DFT results

ZrHf3O8 in I-42m, tetragonal, (001) plane strained biaxially by -2%
functional: PBEsol
hole mass (harmonic mean over directions): 1.206 m_e
energy relative to the unstrained cell: 16.68 meV/atom
mean in-plane stress, positive in tension: -12.46 GPa

AsNi2GaO6 in R3
functional: r2SCAN
energy of formation: -1.44 eV/atom

CoFeReGe in F-43m, cubic
functional: HSE06
computed band gap: 0.00 eV

CaK2Br4 in I4/mmm, tetragonal
functional: rMS-RPBEl
volume: 41.8 Å³/atom

Bi3Ca7O2 in I4/mmm, tetragonal, (001) plane strained biaxially by +2.4%
functional: r2SCAN
lattice constant a: 4.844 Å
lattice constant c: 26.07 Å
density: 5.099 g/cm³
mean distance to the nearest neighbour: 2.681 Å
shortest distance from Bi to its first shell of neighbours: 3.227 Å
longest distance from Bi to its first shell of neighbours: 3.452 Å

Z-phase CrNbN, +1.6% biaxial strain in (100), no Poisson relaxation
functional: PET-OMat-S (machine-learned potential)
energy relative to the unstrained cell: 9.816 meV/atom
mean in-plane stress, positive in tension: 8.239 GPa

InBaP in P6_3/mmc, hexagonal
functional: LDA
remark: without LO-TO splitting
top optical phonon: 234 cm-1

TeAsI in P3m1
functional: LDA
hole mass (harmonic mean over directions): 0.531 m_e

Hg2Ge2PAs3 in P1, triclinic
functional: PBEsol
energy relative to the C2 order with 50% unlike pairs: 1.445 meV/atom

TaGaSrSe5 in C2/c, monoclinic
functional: vdW-DF-cx
energy of formation: -0.96 eV/atom

ZnO in P3m1, +3.6% biaxial strain in the (0001) plane
functional: r2SCAN
computed band gap: 1.16 eV
measured: unstrained ZnO (wurtzite, P63mc): band gap 3.4 eV (300 K)

La2FeAlO6 in P4/mmm
functional: PBEsol
remark: doubtful
volume: 10.7 Å³/atom

Rb3TeO3F3 in R3, rhombohedral
functional: PBEsol
bulk modulus: 33 GPa

PbSbAsO6 in P312, trigonal
functional: PBEsol
lowest optical phonon at the zone centre (negative if imaginary): 80.56 cm⁻¹
mean electronic relative permittivity: 4.569
long-wavelength refractive index (mean over directions): 2.137
birefringence (extraordinary less ordinary index): -0.031

La3Au3Sb2AsH3 in R3
functional: r2SCAN
hole mass (harmonic mean over directions): 0.178 m_e
shear modulus (Hill average): 42.32 GPa
Young's modulus (Hill average): 107.8 GPa
elastic constant C11: 161.8 GPa
elastic constant C12: 60.11 GPa

MoMgF6 in P-31c, trigonal, (0001) plane strained biaxially by -0.8%
functional: PBEsol
density of states within about 0.4 eV of the Fermi level: 0.509 states/eV per atom
spin polarisation near the Fermi level: 99.99 %
largest spin moment on one atom: 1.245 μB
energy relative to the unstrained cell: 0.119 meV/atom
mean in-plane stress, positive in tension: -0.325 GPa